Calculated properties

DFT-r2SCAN run on GaZr3N2 (P6_3/mmc) finished: theoretical band-gap energy = 0.00 eV
r2SCANh run on Ag3CuIn2(SO4)6 (P-1) finished: theoretical band-gap energy = 0.56 eV
G0W0 with spin-orbit coupling run on SrPbS2 (I41/amd) finished: theoretical band-gap energy = 1.94 eV
r2SCAN+rVV10 run on Rb3Zn4GaF12 (I4mm) finished: theoretical band-gap energy = 4.57 eV
DFT-HSE06 run on SiO(SO4) (C2/c) finished: theoretical band-gap energy = 7.47 eV
HSE06+D3 run on Hg2(SH)SCl (P2_1/m) finished: theoretical band-gap energy = 1.66 eV
DFT-HSE06 run on BaYb4Te5 (R-3m) finished: theoretical band-gap energy = 0.94 eV
DFT-r2SCAN run on MgZnO2 (I41/amd) finished: theoretical band-gap energy = 2.63 eV; vs experimental value: Mg0.5Zn0.5O (alloy): band gap 4.5 eV (film)